According to r2SCAN meta-GGA, the Si$_{\mathrm{C}}$–H$_{\mathrm{i}}$ center in 4H-silicon carbide (h configuration on the C sublattice, M(q = 0) = 1 μ_B, M(q = -1) = 0 μ_B, with the q = -1 state metastable) (remark: one charge is never the lowest (negative U); such values missed their lab check) has an emission width at 0 K (hole capture at charge -1) of 0.45 eV.
According to HISS, K on Ga's site in β-Ga2O3 (C2/m) (on the Ga site with 6 O neighbours at a mean 2.00 Å, net spin 1 μB at charge -1 and 0 μB at charge -2) (remark: one charge is never the lowest (negative U); the host also self-traps holes; such values missed their lab check) has an emission width at 0 K (hole capture at charge -2) of 0.56 eV.
At the DD-r2SCAN level, the As$_{\mathrm{Si}}$–Ni$_{\mathrm{i}}$ center in diamond cubic silicon (total magnetic moment 0 μB for q = +1 and 1 μB for q = 0) (remark: the pair isn't bound at some charges; depends on the cell's size; such values missed their lab check) shows an emission width at 0 K (electron capture at charge +1) of 0.04 eV and an emission width at 0 K (hole capture at charge 0) of 0.04 eV.
According to HISS, C$_{\mathrm{O}}$ in hafnium oxide (Pca2$_1$, orthorhombic) (O sublattice position coordinated by 4 Hf atoms, mean separation 2.18 Å, total spin magnetization 0 μB (charge state +4), 1 μB (charge state +3), metastable state of the +3 defect) (remark: it has rearranged away from the named sites; such values missed their lab check) has an emission width at 0 K (hole capture at charge +3) of 0.49 eV.